DFT results

According to r2SCAN+rVV10//rev-vdW-DF2, CH3CH(CH3)CH2CH(CH3)CH3 adsorbed on Ru(0001) (remark: the same calculation in rev-vdW-DF2 missed its lab check on binding energies) has a ΔG_ads (harmonic approximation, 200 °C, 10 Pa) of 0.19 eV, a ΔG_ads (harmonic approximation, 300 °C, 10 Pa) of 0.44 eV and a ΔG_ads (harmonic approximation, 400 °C, 10 Pa) of 0.68 eV.